First-principles data

Hf2Ta2C3 (C2/m), (201) surface by r2SCAN → work function φ 3.74 eV
Sc2NiIn8 (P4/mmm), (112) surface, spin polarisation off by r2SCAN → work function φ 4.13 eV
Y3SiTe2 (Immm), (010) surface by r²SCAN+rVV10 → work function φ 3.18 eV
TaAl5 (P6322), (21-30) surface by r²SCAN+rVV10 → work function φ 4.21 eV